Q: What does r2SCAN meta-GGA give for one excess Co atom in amorphous carbon hydrogenated to 36 at.% H (q = 0 e, averaged over the simulation cells) (remark: the glass is a bond-switching model; charge or spin leaves the guest in some cells)?
A: The Bader charge of cobalt (Co) at the beginning of the diffusion hop is 0.73 e, the initial-state total magnetic moment for migration is 1 Bohr magnetons, the shortest interatomic distance to Co in the initial state of migration is 1.73 angstrom and the deformation energy of the glass, initial site of the hop is 1.82 eV.

Q: What does r2SCAN meta-GGA give for an extra Co atom in amorphous Nb2O5 (charge +2, mean over cells) (remark: a learned potential made the glass)?
A: The Bader atomic charge of Co at the TS of the hop is 1.39 e, the total magnetic moment at the transition state of migration is 3 Bohr magnetons, the nearest-neighbor distance of Co at the transition state of migration is 1.92 angstrom and the elastic strain energy of the glass network at the migration transition state is 1.98 eV.